Compound, Symmetry, System, Functional, Remark, Result
NbRh, No. 123, "W(Nb) center, x_W = 6.25%", r2SCAN, -, DOS near E_F (about ±0.4 eV) 0.775 states/eV per atom
BaMg2AgGa, I4mm, -, HSE06, -, DOS near E_F (about ±0.4 eV) 0.505 states/eV per atom
CaFe₄Al₈, No. 12, "neutral V(Al) center (14-fold site), supercell of 26 atoms", HSE06, -, DOS near E_F (about ±0.4 eV) 0.306 states/eV per atom; electron spin polarization in an energy window around E_F -16.35 %; net spin magnetisation per cell 18.63 Bohr magnetons; largest atomic spin magnetic moment 2.619 Bohr magnetons
La₃RhIn₃Si₂, No. 157, -, PBEsol, "doubtful: the average over energy may be far from the value at the Fermi level itself, and can even change the other way", DOS near E_F (about ±0.4 eV) 0.463 states/eV per atom
Co₃GaN, No. 166, "P(N) center, 1/7 substitution", PBEsol, -, DOS near E_F (about ±0.4 eV) 0.954 states/eV per atom; net spin magnetisation per cell 0.000 Bohr magnetons; largest atomic spin magnetic moment 0.000 Bohr magnetons; electron spin polarization in an energy window around E_F -0.44 %
Cr2GaSe4, Fd-3m, "neutral Se-on-Ga antisite, 28-atom cell", HSE06, -, DOS near E_F (about ±0.4 eV) 0.225 states/eV per atom; electron spin polarization in an energy window around E_F 46.94 %; net spin magnetisation per cell 25.58 Bohr magnetons; largest atomic spin magnetic moment 3.254 Bohr magnetons
Y6Ag4AlGa, C2/m, -, LDA, -, DOS near E_F (about ±0.4 eV) 0.884 states/eV per atom
Ti₂WGe₂, No. 127, "Hf(Ti) center, 1/12 substitution", HSE06, -, DOS near E_F (about ±0.4 eV) 0.308 states/eV per atom